Calculated properties

compound & case & theory & remark & core-level O 1s binding-energy shift (relative to its element's mean in the defect-free film, mean over the 3 sites where it's bonded to 1 In, 1 Ga and 1 Zn) [eV] & core-level O 1s binding-energy shift (relative to its element's mean in the defect-free film, mean over the 3 sites where it's bonded to 1 In, 1 Ga and 2 Zn) [eV] \\
\hline
amorphous InGaZnO$_{4}$ generated with a cooling rate of 3 K/ps & O atom (of those within 4 Å) whose 1s level changes most at an O vacancy (charge +2) & r2SCAN ΔSCF & not checked against measurements; a learned potential made the glass; without the cell's charged background, about 0.2 eV higher per unit of positive charge; some sites aren't minima in HSE06; some sites include a lasting rearrangement of the glass & -0.07 & 0.44 \\